Calculated properties

## diamond cubic Si, C in an interstitial position, charge -1, spin 1/2, about Cs symmetry, nucleus: Si with 4 Si at 2.36 to 2.44 Å, 5.72 Å from the atom with the most spin
PBEsol on HSE06 geometries results
remark: the isotropic part lacks core polarization
isotropic hyperfine interaction with the ²⁹Si nucleus: -65.4 MHz
axial component b of the ²⁹Si hyperfine tensor (A∥ = a + 2b): -3.27 MHz